DFT results

Si(100)-(2×1), with one Cl on each dimer atom, reaction Si2H6 → SiH2(SiH3)* + H* (opening one of the surface's Si-Si bonds), 1.18 nm² cell by rev-vdW-DF2//r2SCAN+rVV10 (remark: r2SCAN+rVV10 missed its lab check on barriers; a higher saddle may lie on the way; a lower, reacted state exists) => ΔE‡ (from the adsorbed state) 2.03 eV
α-cristobalite SiO$_{2}$(101) surface with a single-silanol density of 4.9 nm⁻², reaction O-Zr(C5H5)(NMe2)2* → O-ZrH(C5H5)(NMe2)* + MeN=CH2 (β-hydride elimination; following O-H* + ZrCp(NMe2)3 → O-Zr(C5H5)(NMe2)2* + HNMe2; the grafted Zr is bonded to one O of the surface), A = 1.63 nm² per surface cell by HSE06-D3(BJ)//r2SCAN+rVV10 (remark: not checked against measurements) => energy barrier 2.05 eV, reverse barrier from the adsorbed products 0.37 eV, energetic span δE, max(E$_{j}$ − E$_{i}$) with state j after state i, desorption included 2.40 eV